DFT results

Within r2SCAN, an O atom (bonded to 1 In, 1 Ga and 1 Zn at 1.81 to 2.08 Å) in low-density a-InGaZnO4 model with ρ = 5.24 g·cm⁻³ (defect-free, quenched sample 8) (remark: such values missed their lab check; a learned potential made the glass) is found to have a ¹⁷O C_Q of 5.20 MHz and an asymmetry parameter of the nuclear quadrupole interaction of 0.23.